Calculated properties

Formula & Symmetry & System & Method & Remark & Total magnetic moment per atom [μB per atom] \\
\hline
Cu$_2$FeSnSe$_4$ & Fmm2 & (100) biaxial strain, ε = -0.8% & DFT-PBE & - & 0.00 \\
CsNiCl3 & P63/mmc & - & PBEsol+U & - & 0.40 \\
Cr$_3$MnS$_4$ & P2/m & - & WC & not the ground state & 1.25 \\
SrNiOS & Pmmm & - & DFT (r2SCAN) & doubtful & 0.31 \\
FeZnO$_2$ & P$\bar{6}$m2 & - & DFT-PBEsol & not the ground state & 1.01 \\
CsCl-type MnPd & - & - & revPBE & not the ground state & 2.26 \\
TaVSn$_2$S$_6$TeSe & P3m1 & (0001) biaxial strain, ε = +1.6% & rVV10 & - & 0.10 \\
CrMn$_3$O$_8$ & C2/m & +1.6% strain applied along the [001] axis & optB88-vdW & - & 0.09 \\
V$_2$MnCo & P4/mmm & - & DFT (r2SCAN) & doubtful & 0.47 \\
FeSe & F$\bar{4}$3m & - & MS2 & not the ground state & 1.56 \\
Cr$_3$SnO$_8$ & C2/m & - & DFT-PBEsol & - & 0.50 \\
CoGe & R$\bar{3}$m & (11$\bar{2}$0) biaxial strain, ε = +1% & LDA (VWN) & - & 0.00 \\
Ti$_5$FeSn$_2$ & Amm2 & under 15 GPa pressure & DFT (r2SCAN) & - & 0.13 \\
MnS$_2$ & Fd$\bar{3}$m & alternating spin-up and spin-down (001) planes & hybrid DFT (HSE06) & - & 0.00 \\
SrCa$_2$Fe$_6$O$_{12}$ & P$\bar{6}$ & - & DFT (r2SCAN) & - & 0.00 \\
Na2MnCl4 & Pbam & - & hybrid DFT (HSE06) & - & 0.71 \\